Simulation summary

tetragonal Al₂Co₅Ti₃ (space group P4/mmm) (-1.2% biaxial strain in the (001) plane) was studied in PBEsol, where its computed band gap equals 0.00 eV.